Computed values

* dissociation of adsorbed Al(CH3CH(CH2)CH3)F into adsorbed Al(CH3CH(CH2)CH3) and adsorbed F on the Al-terminated NiAl(100) surface: harmonic transition-state theory on optB88-vdW//rev-vdW-DF2 (remark: the same calculation in rev-vdW-DF2 missed its lab check on barriers) log10(k1/s⁻¹), forward step, T = 200 °C 9.0, log10(k1/s⁻¹), forward step, T = 300 °C 9.6, log10(k1/s⁻¹), forward step, T = 400 °C 10.1, log10 of the backward rate constant in site⁻¹ s⁻¹ at 300 °C and unit coverages 5.9
* single B atom inserted into amorphous Ti42Si8N50, in one cell, at the most stable site, with nearby atoms N 1.43, N 1.46, Si 2.06, Ti 2.39, Ti 2.76 Å away, without zero-point energy: r2SCAN (remark: not checked against measurements; a most stable site has a host atom moved to another place, and a lower one may have been missed; a learned potential made the glass) ΔE_sol per atom at the most stable site, referenced to α-B (rhombohedral) -0.72 eV